Simulation summary

compound, symmetry, system, theory, remark, result
O vacancy in a TaN(001)/amorphous Al2O3/TaN(001) stack, -, "1.9 Å from the outermost electrode layer at interface 1, site with 2 Al + 1 Ta nearest neighbours, areal density 8.0×10¹³ cm⁻²", r²SCAN, one site in one model; includes a wider rearrangement of the stack; another form of the defect shifts it differently; only its sign was checked against measurements, "ΔΦ_B,n (> 0 when the effective work function increases) 0.33 eV"
a-InGaO (In:Ga = 1:1), -, "Ga atom (neighbours O at 1.83, 1.84, 1.87 and 1.90 Å; H at 1.92 Å; nearest metal Ga at 3.06 Å; 1.92 Å from the defect) at interstitial H (charge 0; as H on metal; nearest metals Ga at 1.9 Å, Ga at 2.5 Å, In at 2.7 Å, Ga at 2.7 Å and In at 2.7 Å)", HSE06 on r2SCAN geometries, a learned potential made the glass; this method's Ga and In couplings were 30 to 70% too small in two measured radicals; the isotropic part lacks core polarization; this form is never the stable one in HSE06, ⁶⁹Ga isotropic hyperfine coupling constant -186 MHz; smallest-magnitude ⁶⁹Ga A-tensor principal value -168 MHz; ⁶⁹Ga hyperfine tensor eigenvalue of second-largest magnitude -193 MHz; principal ⁶⁹Ga hyperfine coupling constant of largest magnitude -197 MHz
cubic AlAs, "F-43m, no. 216", "coherent twin boundary with (111) as the twin plane, rotational twin, n-type, carrier concentration 10×10^20 cm^-3", r²SCAN, not checked against measurements, fault energy per unit area 30.1 mJ/m²
"AlMe2Cl adsorbed on Si(111), with one OH on each top Si atom", -, "non-dissociative adsorption, θ = 0.87 nm⁻²", r2SCAN+rVV10, an idealized termination, E_vac(after adsorption) − E_vac(before adsorption) 0.66 eV
"C6H6 adlayer/MoSi2(10-11) (hexagonal phase, Si-terminated)", -, 1.78 nm² of surface per periodic cell, rev-vdW-DF2, -, "work function for an areal density of 0.6 adsorbates per nm² 4.92 eV; mean net charge per adsorbate from Bader analysis, coverage 0.6 per nm² 0.00 e; work function for an areal density of 1.1 adsorbates per nm² 4.80 eV; mean net charge per adsorbate from Bader analysis, coverage 1.1 per nm² 0.00 e; work function for an areal density of 1.7 adsorbates per nm² 4.77 eV; mean net charge per adsorbate from Bader analysis, coverage 1.7 per nm² -0.01 e"
gas-phase dissociative ionization e⁻ + HfF3(NMe2) → HfF2(NMe2)⁺ + F + 2 e⁻, -, -, ωB97M-V//ωB97X-D3(BJ), not checked against measurements, reaction threshold energy from thermochemistry at 0 K 13.71 eV
Al(CH3)3_ads on ruthenium (0001), -, -, rev-vdW-DF2, "some starts fell apart, so it may be short-lived", adsorption-induced change in zero-point energy -0.03 eV; Bader charge on the adsorbate (net) 0.36 e; ΔΦ upon adsorption (1 adsorbate per 1.02 nm²) -0.97 eV; highest unscaled harmonic adsorbate frequency ω_max 3005 cm^-1
Be/Ti co-substituted wurtzite GaN with cation-site fractions of 4.17% Be and 4.17% Ti, -, "fully relaxed Ga44Be2Ti2N48 supercell, one special quasi-random structure", r2SCAN+rVV10, -, mass density ρ 5.955 g/cm^3; effective frequency of polar phonons polarized perpendicular to c 555 cm^-1; effective polar phonon frequency along c 529 cm^-1
Fe_2 cluster on the bare TiN(111) surface with Ti as the outermost layer, -, "minimum-energy configuration found, non-reacted with the surface", r2SCAN+rVV10, this method missed its lab check; the program warned about an electronic state; the slab's magnetism may be an artefact, "island binding energy per atom with respect to well-separated adatoms (> 0 if bound) 0.13 eV; detachment energy of one atom to an isolated adatom 0.26 eV; formation energy per atom with respect to bulk metal 0.81 eV; per-atom atomization energy of the supported cluster, to free atoms and the bare surface 4.08 eV"
gas-phase DEA channel Si(GeH3)F3 + e⁻ → SiF3 + GeH3⁻, -, -, ωB97M-V//ωB97X-D3(BJ), not checked against measurements, reaction threshold energy from thermochemistry at 0 K 1.79 eV
α-GaN, -, "Sb on the Ga site (Sb_Ga), charge 0, atom: N with 4 Ga at 1.89 to 2.22 Å, 2.7 Å from the defect", r2SCAN ΔSCF, such values missed their lab check, change in nitrogen 1s binding energy from its perfect-crystal value -1.40 eV; initial-state N 1s binding-energy shift with respect to the pristine crystal -1.22 eV; final-state relaxation contribution to the N 1s BE shift from the perfect-lattice value -0.18 eV
RuHF4* → RuF4* + H* on the Al-terminated RuAl(100) surface, -, -, r2SCAN+rVV10//rev-vdW-DF2, this method puts whole depositions too far uphill, "energy change of the surface reaction, each species adsorbed on its own -0.15 eV"